Compound & Space group & System & Theory & Remark & ω$_{max}$(Γ) [cm^-1] \\
\hline
LiCrAsBr & P3m1 & on the lattice of LiCrAsI & DFT (PBE) & without LO-TO splitting & 282 \\